Calculated properties

Task: estimate the SOGGA result for cubic BaNb2O6Pb (Fm-3m, no. 225) (at p = 7.5 GPa).
Answer: mean atomic volume 12.8 Å³ per atom

Task: estimate the r²SCAN result for monoclinic Ba2H8PdPt (C2/m, no. 12).
Answer: static εr 11.1